Computed values

| crystal | symmetry | system | theory | remark | highest optical phonon frequency at Γ [1/cm] |
|---|---|---|---|---|---|
| rhombohedral ordered AlAs₀.₅Sb₀.₅ | R3m | (10-10)-plane biaxial strain: +0.8% | MACE-MPA-0+D3(BJ) (machine-learned potential) | without LO-TO splitting | 344 |